Calculated properties

Crystal  Symmetry  Theory  Result
triclinic C32H28N2O6S2  P-1  r²SCAN+rVV10 shifted to the HSE06 gap  RI at 589 nm (vibration direction 35° from a) 1.59; index of refraction at 36° to the b-axis for a wavelength of 589 nm 1.95; refractive index at 589 nm at 39° to the c axis 2.23
triclinic AgSrBr6  P-1  r²SCAN+rVV10 shifted to the HSE06 gap  refractive index at 589 nm at 35° to the c axis 1.94; RI at 589 nm (vibration direction 35° from a) 1.91; n(589 nm, E nearly ⊥ ac) 2.72
rhombohedral KGeSb  R3m  r²SCAN+rVV10 shifted to the HSE06 gap  ordinary-ray index of refraction at a wavelength of 589 nm 4.55; refractive index along the c axis at 589 nm 3.06
trigonal Pa2CaBa3O9  P-3m1  r²SCAN shifted to the HSE06 gap + spin-orbit coupling  ordinary-ray index of refraction at a wavelength of 589 nm 1.95; refractive index along the c axis at 589 nm 1.96
triclinic AgC3N2H6S  P-1  r²SCAN+rVV10 shifted to the HSE06 gap  index of refraction at 31° to the b-axis for a wavelength of 589 nm 1.73; refractive index at 589 nm at 47° to the c axis 1.78; refractive index at 589 nm nearly parallel to a* 2.11
triclinic SnAu2F8  P-1  r²SCAN+rVV10 shifted to the HSE06 gap  index of refraction at 30° to the b-axis for a wavelength of 589 nm 1.63; refractive index at 589 nm at 22° to the c axis 1.86; RI at 589 nm (vibration direction 40° from a) 2.29
monoclinic AuCaBr4  P21/c  r²SCAN+rVV10 shifted to the HSE06 gap  refractive index along the b axis at 589 nm 2.27; refractive index at 589 nm at 16° to the c axis 2.38; RI at 589 nm (vibration direction 44° from a) 2.48
monoclinic AuAgBaSiTe4  C2  r²SCAN shifted to the HSE06 gap + spin-orbit coupling  refractive index along the b axis at 589 nm 3.36; RI at 589 nm (vibration direction 60° from a) 3.65; refractive index at 589 nm at 18° to the c axis 3.82
orthorhombic Hf2Sb2S7  Imm2  r²SCAN+rVV10 shifted to the HSE06 gap  n_a(589 nm) 3.15; refractive index along the b axis at 589 nm 3.90; refractive index along the c axis at 589 nm 2.90
monoclinic Zn2Ge3O8  C2/m  r²SCAN shifted to the HSE06 gap  refractive index at 589 nm nearly parallel to a* 1.86; refractive index at 589 nm at 8° to the c axis 1.90; refractive index along the b axis at 589 nm 1.91
orthorhombic PaNiSrS3  Cmcm  r²SCAN shifted to the HSE06 gap  n_a(589 nm) 2.60; refractive index along the b axis at 589 nm 3.05; refractive index along the c axis at 589 nm 4.44
α-Na2B12H12  -  r²SCAN shifted to the HSE06 gap  RI at 589 nm (vibration direction 10° from a) 1.76; refractive index along the b axis at 589 nm 1.77; refractive index at 589 nm for light polarized nearly perpendicular to the ab plane 1.77
triclinic AuGe12Si16P3  P1  r²SCAN shifted to the HSE06 gap  refractive index at 589 nm at 19° to the c axis 4.27; RI at 589 nm (vibration direction 19° from a) 4.34; index of refraction at 40° to the b-axis for a wavelength of 589 nm 4.48
triclinic MoNb12O33  P1  r²SCAN shifted to the HSE06 gap  RI at 589 nm (vibration direction 7° from a) 2.25; index of refraction at 21° to the b-axis for a wavelength of 589 nm 2.27; refractive index at 589 nm at 13° to the c axis 2.32
trigonal V2TlRb3O8  P-3m1  r²SCAN shifted to the HSE06 gap  ordinary-ray index of refraction at a wavelength of 589 nm 1.91; refractive index along the c axis at 589 nm 1.97
monoclinic WSn3O6  C2/c  r²SCAN+rVV10 shifted to the HSE06 gap  refractive index at 589 nm at 35° to the c axis 2.45; refractive index along the b axis at 589 nm 2.59; RI at 589 nm (vibration direction 13° from a) 2.61
monoclinic C12H10Cl2Cu2N2  P21/c  r²SCAN+rVV10 shifted to the HSE06 gap  RI at 589 nm (vibration direction 23° from a) 1.76; refractive index at 589 nm at 27° to the c axis 2.05; refractive index along the b axis at 589 nm 3.53
C11H6AgNO4  P-1  r²SCAN+rVV10 shifted to the HSE06 gap  RI at 589 nm (vibration direction 25° from a) 1.68; index of refraction at 32° to the b-axis for a wavelength of 589 nm 2.03; refractive index at 589 nm at 26° to the c axis 2.29
tetragonal Bi2OS2  P4/nmm  r²SCAN+rVV10 shifted to the HSE06 gap  ordinary-ray index of refraction at a wavelength of 589 nm 4.80; refractive index along the c axis at 589 nm 3.51
orthorhombic Sn2BaO3  Pnn2  r²SCAN shifted to the HSE06 gap  n_a(589 nm) 2.80; refractive index along the b axis at 589 nm 3.04; refractive index along the c axis at 589 nm 2.48
monoclinic Sn2SCl2  P21/m  r²SCAN+rVV10 shifted to the HSE06 gap  RI at 589 nm (vibration direction 16° from a) 2.54; refractive index at 589 nm at 40° to the c axis 2.69; refractive index along the b axis at 589 nm 2.71
monoclinic C17H16BrNO  P21  r²SCAN+rVV10 shifted to the HSE06 gap  RI at 589 nm (vibration direction 10° from a) 1.73; refractive index along the b axis at 589 nm 1.79; refractive index at 589 nm for light polarized nearly perpendicular to the ab plane 1.96
monoclinic OsLiRb3O4  C2/c  r²SCAN shifted to the HSE06 gap  refractive index along the b axis at 589 nm 1.92; refractive index at 589 nm at 9° to the c axis 1.94; refractive index at 589 nm nearly parallel to a* 2.02
trigonal CdMgBaBr6  P-31c  r²SCAN+rVV10 shifted to the HSE06 gap  ordinary-ray index of refraction at a wavelength of 589 nm 1.88; refractive index along the c axis at 589 nm 1.86